Calculated properties

formula  system  theory  remark  ¹¹⁵In nuclear quadrupole coupling constant (C_Q) [MHz]
amorphous-phase InGaZnO₄  In atom (bonded to 5 O at 2.03 to 2.31 Å), defect-free quenched configuration #2  LAK on r2SCAN geometries  such values missed their lab check, which had only other elements; a learned potential made the glass  -304